Computed values

Formula  Space group  Theory  Result  measured
gadolinium palladium antimonide GdPdSb  P63mc  PBE  max. atomic moment 6.94 μB; saturation magnetic polarisation Js 1.17 T; spin polarization ratio at the Fermi energy (absolute value) 40 %; magnetic energy difference ΔE = E_other − EFM (lowest-energy other order) 3 meV per magnetic atom  -
lithium selenide (Li2Se)  P63/mmc  r2SCAN+D4  mass density 2.87 g cm⁻³; energy above the lowest-energy combination of other phases 158 meV/atom  Li2Se (Fm-3m): density = 2.91 g/cm³